HSE12s run on Ca3Cl6Hg3O6PbSn2 in Cm finished: calculated band gap = 3.21 eV
DFT-HSE06 run on Mg6Y2Zr(11-20) surface in P6/mmm, d_slab = 8.9 Å finished: calculated band gap = 0.00 eV